First-principles data

We ran DFT-r2SCAN on Ni3Y2 [#64] and found that its permittivity at 633 nm (ε1) is -4.2 and its permittivity at 633 nm (ε2) is 25.
When Au3Yb [#59] is calculated with DFT-r2SCAN, the states at the Fermi level is 1.21 per eV per atom.
When C16H19NO3 [#2] is calculated with r2SCAN+rVV10, the mean electron mass is 4.50 electron masses.
When RuNi3La4Si4 [#115] is calculated with DFT-r2SCAN, the field gradient Vzz (Ru) is -7.56 ×10²¹ V/m², the field gradient's asymmetry (Ru) is 0.00, the quadrupole coupling size (Ru) is 84.1 MHz and the highest NQR line (Ru) is 25.2 MHz.